[rev-vdW-DF2//r2SCAN+rVV10] Zr(NMe2)4 adsorbed on amorphous Si3N4 with 4.3 NH2 and 4.3 NH per nm², molecular adsorbate, areal density 0.86 nm⁻² (remark: not checked against measurements; partly dissociated, with a bond stretched by over 18%; one small patch, and a learned potential made the glass; the surface is metastable, as it has a lower form; a bond of the surface opens): E_ad (negative values indicate attraction to the surface) = -1.56 eV